First-principles data

We ran HSE06 on a P atom occupying a Si lattice site next to a C antisite on the Si site in 4H-silicon carbide (kk configuration on the Si sublattice in 4H, 0 charge state, total spin 1/2, near-C1 symmetry) (remark: this charge is never the stable one) and found that its N↑ − N↓ summed over all C atoms is 0.74 electrons, its N↑ − N↓ summed over all P atoms is 0.00 electrons and its N↑ − N↓ summed over all Si atoms is 0.25 electrons.